First-principles data

Crystal & Symmetry & Case & Functional & Remark & Result \\
\hline
Hf2Zr2Se3S5 & - & sheet & DFT-PBEsol & - & ionisation energy 5.88 eV \\
manganese ditelluride (MnTe2) & Pa-3 & (001) surface plane, 6.3-Å-thick slab & DFT-PBE & doubtful & density of states within about 0.2 eV of the Fermi energy 0.422 states/eV per atom; spin polarization P close to the Fermi level -40.13 % \\